Simulation summary

When a surface Ti atom (bonded to 8 Si, and to I and Ti of the adsorbate; level with the adsorbate-free surface's top heavy atom; one of 2 alike) beside intact adsorbed TiI4 on bare (001) surface of C54-TiSi2 (adsorption density 0.64 nm⁻²) is calculated with RPBE ΔSCF on r2SCAN+rVV10 geometries (remark: its lab check passed, but had no case like this; the thin slab distorts; the surface is metastable, as it has a lower form; partly dissociated, with a bond stretched by over 18%), the EB(Ti 2p3/2) − EB(substrate Ti 2p3/2) is 0.51 eV.

We ran HSE06 ΔSCF on r2SCAN+rVV10 geometries on a Ti atom (in C6H18N3Ti; bonded to 3 N, and to O of the surface) of the adsorbed product of the step O-H* + Ti(NMe2)4 → O-Ti(NMe2)3* + HNMe2 on hydroxylated (111) surface of bixbyite-type In2O3 with a bridging OH coverage of 3.4 nm⁻² (adsorption density 0.56 nm⁻²) (remark: not checked against measurements; the product may have lower forms; less sure for a transition metal in a compound) and found that its core-level Ti 2p3/2 binding-energy shift (relative to Ti bonded to 4 N in gaseous Ti(NMe2)4) is -0.10 eV.

We ran r2SCAN ΔSCF on r2SCAN+rVV10 geometries on a Ti atom (in Cl3Ti; bonded to 3 Cl, and to 3 O of the surface) of the adsorbed product of the step O-H* + TiCl4 → O-TiCl3* + HCl on TiN(111) with a complete O monolayer at the would-be N positions and 1/3 ML of H bound to O (adsorption density 1.08 nm⁻²) (remark: not checked against measurements; an idealized termination; the product may have lower forms; less sure for a transition metal in a compound) and found that its XPS chemical shift of Ti 2p3/2 vs. Ti bonded to 4 Cl in TiCl4(g) (adsorbate-free surface work function added) is -5.30 eV, its Ti 2p3/2 binding-energy shift excluding final-state relaxation, with the pre-adsorption surface work function added (reference: Ti bonded to 4 Cl in gas-phase TiCl4) is -1.43 eV and its final-state (FS) term of the Ti 2p3/2 CLS (ref. Ti bound to 4 Cl in TiCl4 gas, adsorbate-free surface WF added) is -3.87 eV.

We ran r2SCAN ΔSCF on r2SCAN+rVV10 geometries on a surface Ti atom (bonded to 5 O, and to I of the adsorbate; 1.5 Å below the adsorbate-free surface's top heavy atom) beside reacted SiH2I2 (split into H2ISi (on O) and I (on Ti)) on hydroxylated anatase TiO2(001) surface (4.7 terminal OH/nm²) (adsorption density 0.78 nm⁻²) (remark: its lab check passed, but had no case like this; the real surface's full reconstruction is left out; other products may be lower; less sure for a transition metal in a compound) and found that its EB(Ti 2p3/2) − EB(substrate Ti 2p3/2) is -0.44 eV, its Ti 2p3/2 BE shift from the substrate line (initial-state part only) is -0.27 eV and its final-state contribution to the Ti 2p3/2 core-level shift relative to the substrate peak is -0.17 eV.

When a Ti atom (bonded to 4 O) of intact adsorbed Ti(OiPr)4 on bare Cu(111) (coverage 0.67 per nm²) is calculated with r2SCAN ΔSCF on r2SCAN+rVV10 geometries (remark: not checked against measurements; less sure for a transition metal in a compound), the core-level Ti 2p3/2 binding-energy shift (relative to Ti bonded to 4 O in gaseous Ti(OiPr)4, after adding the adsorbate-free surface's work function) is -1.06 eV, the initial-state part of the Ti 2p3/2 shift (relative to Ti bonded to 4 O in gaseous Ti(OiPr)4, after adding the adsorbate-free surface's work function) is 2.18 eV and the final-state (screening) part of the Ti 2p3/2 shift (relative to Ti bonded to 4 O in gaseous Ti(OiPr)4, after adding the adsorbate-free surface's work function) is -3.24 eV.

When a Ti atom (bonded to 4 Cl, and to 2 N of the surface) of intact adsorbed TiCl4 on clean GaN(10-10) (adsorption density 1.01 nm⁻²) is calculated with r2SCAN ΔSCF on r2SCAN+rVV10 geometries (remark: not checked against measurements; partly dissociated, with a bond stretched by over 18%; less sure, as electrons probably drifted into a level that the hole pulls down; less sure for a transition metal in a compound), the Ti 2p3/2 binding energy shift relative to Ti bonded to 4 Cl in gas-phase TiCl4 is -2.97 eV and the final-state component ΔE_final of the Ti 2p3/2 shift from Ti bonded to 4 Cl in TiCl4 gas is -2.69 eV.

We ran RPBE ΔSCF on r2SCAN+rVV10 geometries on a Ti atom (bonded to 4 I, and to 4 Rh of the surface) of intact adsorbed TiI4 on bare Rh(111) (coverage 1.01 per nm²) (remark: not checked against measurements; partly dissociated, with a bond stretched by over 18%; at best metastable, as a reacted form is lower; less sure for a transition metal in a compound) and found that its core-level Ti 2p3/2 binding-energy shift (relative to Ti bonded to 4 I in gaseous titanium tetraiodide, after adding the adsorbate-free surface's work function) is -3.38 eV.

We ran r2SCAN ΔSCF on r2SCAN+rVV10 geometries on a Ti atom (bonded to 4 Cl, and to Ge of the surface) of intact adsorbed TiCl4 on unpassivated germanium (100) in the p(2×2) tilted-dimer structure (adsorption density 0.78 nm⁻²) (remark: not checked against measurements; less sure, as electrons probably drifted into a level that the hole pulls down; less sure for a transition metal in a compound) and found that its Ti 2p3/2 binding energy shift relative to Ti bonded to 4 Cl in gas-phase TiCl4 is -4.02 eV and its final-state component ΔE_final of the Ti 2p3/2 shift from Ti bonded to 4 Cl in TiCl4 gas is -3.07 eV.

When a Ti atom (in C9H21O3Ti; bonded to 3 O, and to 3 O of the surface) of the adsorbed product of the step O-H* + Ti(OiPr)4 → O-Ti(OiPr)3* + iPrOH on chlorinated α-phase Al2O3(0001) bearing 5.1 terminal chlorine (Cl) and 5.1 bridging OH groups per nm² (adsorption density 0.73 nm⁻²) is calculated with PBEsol ΔSCF on r2SCAN+rVV10 geometries (remark: not checked against measurements; the product may have lower forms; less sure, as electrons probably drifted into a level that the hole pulls down; less sure for a transition metal in a compound), the core-level Ti 2p3/2 binding-energy shift (relative to Ti bonded to 4 O in gaseous Ti(OiPr)4) is 2.26 eV.

We ran r2SCAN ΔSCF on r2SCAN+rVV10 geometries on a Ti atom (bonded to 4 Br, and to O of the surface) of intact adsorbed TiBr4 on α-cristobalite SiO2(101) with 2.4 OSiMe3 and 2.4 OH per nm² (coverage 0.61 per nm²) (remark: not checked against measurements; one of several forms of this termination; less sure, as electrons probably drifted into a level that the hole pulls down; less sure for a transition metal in a compound) and found that its Ti 2p3/2 binding energy shift relative to Ti bonded to 4 Br in gas-phase TiBr4 is -1.50 eV and its final-state component ΔE_final of the Ti 2p3/2 shift from Ti bonded to 4 Br in TiBr4 gas is -1.03 eV.

When a Ti atom (in ClTi; bonded to Cl, and to 4 W of the surface) of the adsorbed product of the step TiCl2* → TiCl* + Cl* (earlier: TiCl4 dissociates at its bond to Cl, then the fragment gives Cl to the face) on bare W(110) (coverage 0.88 per nm²) is calculated with r2SCAN ΔSCF on r2SCAN+rVV10 geometries (remark: not checked against measurements; the product may have lower forms; less sure for a transition metal in a compound), the XPS chemical shift of Ti 2p3/2 vs. Ti bonded to 4 Cl in TiCl4(g) (adsorbate-free surface work function added) is -6.17 eV, the Ti 2p3/2 binding-energy shift excluding final-state relaxation, with the pre-adsorption surface work function added (reference: Ti bonded to 4 Cl in gas-phase TiCl4) is -2.47 eV and the final-state (FS) term of the Ti 2p3/2 CLS (ref. Ti bound to 4 Cl in TiCl4 gas, adsorbate-free surface WF added) is -3.70 eV.

When a Ti atom (in a molecule with no bond to the surface; bonded to 4 N) of intact adsorbed Ti(NMe2)4 on β-Si3N4(0001) termination carrying 6.0 NH2 + 6.0 NH per nm² (adsorption density 0.67 nm⁻²) is calculated with r2SCAN ΔSCF on r2SCAN+rVV10 geometries (remark: not checked against measurements; less sure for a transition metal in a compound), the core-level Ti 2p3/2 binding-energy shift (relative to Ti bonded to 4 N in gaseous Ti(NMe2)4) is -0.58 eV, the initial-state part of the Ti 2p3/2 shift (relative to Ti bonded to 4 N in gaseous Ti(NMe2)4) is 0.19 eV and the final-state (screening) part of the Ti 2p3/2 shift (relative to Ti bonded to 4 N in gaseous Ti(NMe2)4) is -0.77 eV.